First-principles data

| Formula | Space group | Case | Theory | Remark | Result |
|---|---|---|---|---|---|
| In2Al6Sb5As3 | P3m1 | biaxially strained by -1% in the (0001) plane | PBEsol | - | reflectance R at λ = 589 nm 39.85 %; real refractive index (589 nm) 4.377; extinction coefficient at 589 nm 0.441; real refractive index (193 nm) 0.922; extinction coefficient at 193 nm 2.310 |
| Mo2PtCo5 | Amm2 | - | PBEsol | - | reflectance R at λ = 589 nm 67.18 %; real refractive index (193 nm) 1.085 |
| CoNi2Cu5 | C2/m | - | r2SCAN | - | reflectance R at λ = 589 nm 63.18 %; real refractive index (589 nm) 2.217; extinction coefficient at 589 nm 3.707; real refractive index (193 nm) 1.197; extinction coefficient at 193 nm 1.901 |
| ZnCu3O4 | Pm-3n | - | r2SCAN | - | reflectance R at λ = 589 nm 22.30 %; real refractive index (589 nm) 1.992; extinction coefficient at 589 nm 1.141; real refractive index (193 nm) 1.463; extinction coefficient at 193 nm 1.334 |
| tantalum diarsenide (TaAs2) | C2/m | [010]–[001] shear strain: +2.25% | r2SCAN | - | reflectance R at λ = 589 nm 47.16 %; real refractive index (589 nm) 4.681; extinction coefficient at 589 nm 1.778; real refractive index (193 nm) 1.791; extinction coefficient at 193 nm 2.836 |
| HfRhIn5 | P4/mmm | - | LDA | - | reflectance R at λ = 589 nm 55.84 %; real refractive index (589 nm) 3.289; extinction coefficient at 589 nm 3.376; real refractive index (193 nm) 0.738; extinction coefficient at 193 nm 2.303 |
| Mg2HgO3 | P2/m | on the lattice of Mg2CdO3 | PBEsol | - | reflectance R at λ = 589 nm 19.58 %; real refractive index (589 nm) 2.539; extinction coefficient at 589 nm 0.323; real refractive index (193 nm) 1.699; extinction coefficient at 193 nm 0.782 |
| MoRu4Cu | I422 | on the lattice of MoCo4Cu | PBEsol | - | reflectance R at λ = 589 nm 65.33 %; real refractive index (589 nm) 4.374; extinction coefficient at 589 nm 4.646; real refractive index (193 nm) 1.289; extinction coefficient at 193 nm 3.057 |
| InAl2N2As | P3m1 | - | LAK | doubtful | reflectance R at λ = 589 nm 48.02 %; real refractive index (589 nm) 1.608 |
| Ga5N3As2 | I4/mmm | - | PBEsol | - | reflectance R at λ = 589 nm 49.81 %; real refractive index (589 nm) 2.955; extinction coefficient at 589 nm 2.813; real refractive index (193 nm) 1.397 |
| Na2Li2TiS2O2 | C2/m | at 8 GPa | PBEsol | - | reflectance R at λ = 589 nm 24.91 %; real refractive index (589 nm) 2.758; extinction coefficient at 589 nm 0.754; real refractive index (193 nm) 1.932; extinction coefficient at 193 nm 1.217 |
| tungsten monocarbide (WC) | F-43m | - | PBEsol | doubtful: two programs disagree under PBEsol | reflectance R at λ = 589 nm 54.97 %; extinction coefficient at 589 nm 3.290 |
| Zr4SiCdC2 | P-6m2 | - | PBEsol | - | reflectance R at λ = 589 nm 52.35 %; real refractive index (589 nm) 2.622; extinction coefficient at 589 nm 2.982; real refractive index (193 nm) 1.733; extinction coefficient at 193 nm 2.310 |
| V5RhCd2 | P-4m2 | keeping the V5RhGa2 lattice | r2SCAN | - | reflectance R at λ = 589 nm 61.62 %; real refractive index (589 nm) 3.439; extinction coefficient at 589 nm 4.017; real refractive index (193 nm) 1.148; extinction coefficient at 193 nm 2.244 |
| PdNi2B | Cmcm | - | r²SCAN-L | - | reflectance R at λ = 589 nm 63.63 %; real refractive index (589 nm) 2.165; extinction coefficient at 589 nm 3.714; real refractive index (193 nm) 1.469; extinction coefficient at 193 nm 1.786 |
| MoCo2CuAl4 | R-3m | - | PBEsol | - | reflectance R at λ = 589 nm 47.54 %; real refractive index (589 nm) 2.822; extinction coefficient at 589 nm 2.628; real refractive index (193 nm) 1.937; extinction coefficient at 193 nm 2.579 |
| Cu4Ga3Sn3 | P3m1 | - | PBEsol | - | reflectance R at λ = 589 nm 78.93 %; real refractive index (589 nm) 2.359; extinction coefficient at 589 nm 5.788; real refractive index (193 nm) 0.685; extinction coefficient at 193 nm 2.064 |
| ordered In0.6Al0.4P | P4/mmm | - | r2SCAN | - | reflectance R at λ = 589 nm 45.57 %; real refractive index (589 nm) 3.980; extinction coefficient at 589 nm 2.109; real refractive index (193 nm) 1.041; extinction coefficient at 193 nm 2.513 |
| PdNi2Si2 | I4/mmm | - | PBEsol | - | reflectance R at λ = 589 nm 60.02 %; real refractive index (589 nm) 2.816; extinction coefficient at 589 nm 3.689; real refractive index (193 nm) 1.681; extinction coefficient at 193 nm 2.082 |
| Ni3Pb | Pm-3m | - | r2SCAN | - | reflectance R at λ = 589 nm 65.81 %; real refractive index (589 nm) 2.018; extinction coefficient at 589 nm 3.807; real refractive index (193 nm) 1.237; extinction coefficient at 193 nm 1.983 |
| Sc2C | P-3m1 | at 16 GPa | PBEsol | - | reflectance R at λ = 589 nm 37.96 %; real refractive index (589 nm) 2.576; real refractive index (193 nm) 1.749; extinction coefficient at 193 nm 1.451 |
| YbFCl | P4/nmm | under 6 GPa pressure | Hartree-Fock | - | reflectance R at λ = 589 nm 4.632 %; real refractive index (589 nm) 1.548; extinction coefficient at 589 nm 0.000; real refractive index (193 nm) 1.588; extinction coefficient at 193 nm 0.000 |
| ZrTi2W | P4/mmm | - | LDA | - | reflectance R at λ = 589 nm 59.37 %; real refractive index (589 nm) 3.064; extinction coefficient at 589 nm 3.695; real refractive index (193 nm) 0.866; extinction coefficient at 193 nm 2.210 |
| In5GaAs3Sb3 | Pmm2 | - | r2SCAN | - | reflectance R at λ = 589 nm 39.04 %; real refractive index (589 nm) 3.943; real refractive index (193 nm) 0.956; extinction coefficient at 193 nm 2.238 |
| Mg2Zr2NiPdIn2 | P-4m2 | - | r2SCAN | - | reflectance R at λ = 589 nm 44.42 %; real refractive index (589 nm) 3.004; extinction coefficient at 589 nm 2.364; real refractive index (193 nm) 1.442; extinction coefficient at 193 nm 2.312 |
| KCO2H | Cmcm | +2% biaxial strain in the (100) plane, other dimensions held | r²SCANh | - | reflectance R at λ = 589 nm 4.035 %; real refractive index (589 nm) 1.503; extinction coefficient at 589 nm 0.000; real refractive index (193 nm) 1.745; extinction coefficient at 193 nm 0.007 |
| silicon(IV) chloride (SiCl4) | I-43m | under 1.5 GPa pressure | DD-r²SCANH | doubtful: the result may owe much to the strain of another method's geometry | reflectance R at λ = 589 nm 4.911 %; real refractive index (589 nm) 1.569; real refractive index (193 nm) 1.677 |
| In3B2P5 | P4/mmm | - | r2SCAN | - | reflectance R at λ = 589 nm 74.46 %; real refractive index (589 nm) 2.826; extinction coefficient at 589 nm 5.443; real refractive index (193 nm) 0.622; extinction coefficient at 193 nm 2.287 |
| BaSrCo4P8 | P4/mmm | biaxially strained by +1% in the (001) plane | TM | - | reflectance R at λ = 589 nm 45.77 %; real refractive index (589 nm) 2.985; extinction coefficient at 589 nm 2.477; real refractive index (193 nm) 2.118; extinction coefficient at 193 nm 1.852 |
| TiSe5 | Cmcm | biaxially strained by +2.4% in the (010) plane | rev-vdW-DF2 | - | reflectance R at λ = 589 nm 43.29 %; real refractive index (589 nm) 2.546; real refractive index (193 nm) 1.184; extinction coefficient at 193 nm 1.268 |
| TlYbF3 | Pm-3m | - | WC | - | reflectance R at λ = 589 nm 8.500 %; real refractive index (589 nm) 1.127; extinction coefficient at 589 nm 0.635; real refractive index (193 nm) 1.976; extinction coefficient at 193 nm 0.686 |
| Y4LuP5 | I4/m | biaxially strained by +2% in the (001) plane | PBEsol | - | reflectance R at λ = 589 nm 37.77 %; real refractive index (589 nm) 3.179; extinction coefficient at 589 nm 1.723; real refractive index (193 nm) 1.745; extinction coefficient at 193 nm 2.290 |